Simulation summary

When FeBe4Al (F-43m) is calculated with PBEsol, the net magnetization is 0.12 μB per atom.
We ran r2SCAN on the (10-13) surface of Sc2SiBSe (P63/mmc) and found that its surface energy σ is 1.18 J/m².
We ran r2SCAN+rVV10 on Zn2AuAlTe4 (Pmn21) (temperature: 300) and found that its c-axis phonon thermal conductivity κ_ph at T = 300 K (Boltzmann transport equation, r²SCAN meta-GGA) is 1.32 W/(m K).
We ran HSE06+D3 on MoSe2 (R3m) and found that its net magnetization is 0.00 μB per atom.
When AlTiBO5 (Pnnm) (spin-restricted) is calculated with r2SCAN+U, the volume is 10.2 Å³/atom.
We ran r2SCAN on Ta10Ga5GeC2 (Amm2) and found that its rigidity modulus is 129 GPa and its Young modulus is 322 GPa.
We ran r2SCAN on the (105) facet of Rb2K4O (I4/mmm) (remark: perhaps lowered by a distortion) and found that its surface energy σ is 0.13 J/m².
We ran HSE06 on Zn2BeS3 (P-4m2) and found that its heat of formation is -1.01 eV per atom.
When InS (Pbca) is calculated with r2SCAN+rVV10, the pressure derivative of the average refractive index (dn/dP) is 203.82 10⁻³ per GPa, the highest photoelastic stress coefficient is 137.68 per TPa, the largest longitudinal-mode acousto-optic figure of merit is 1052.4 10⁻¹⁵ s³/kg and the largest Brillouin scattering figure of merit n⁷p²/ρv is 6150.9 10⁻⁹ m² s/kg.
We ran r2SCAN on Cu3Zn3In (I4mm) and found that its current spin polarization (I_maj − I_min)/(I_maj + I_min) is 0.00 %, its smallest unscreened plasma frequency for any polarisation direction is 6.59 eV, its intraband plasma frequency maximised over crystal directions is 8.58 eV, its ρλ figure of merit is 11.0 10⁻¹⁶ Ω m², its best-axis ρλ product is 9.7 10⁻¹⁶ Ω m² and its ρ × λ (worst-case axis) is 14.8 10⁻¹⁶ Ω m².
We ran r2SCAN on Re2IrAl2 (I4/mmm) and found that its density is 14.83 g/cm^3, its signed distance to the hull of all other phases (positive above) is -4 meV atom⁻¹, its cohesive energy (E_coh) is 6.48 eV per atom and its DOS(E_F) is 0.35 per eV per atom.
When BiAl4Sn3P4S20Br (P1) is calculated with HSE06, the calculated min. direct gap is 2.07 eV.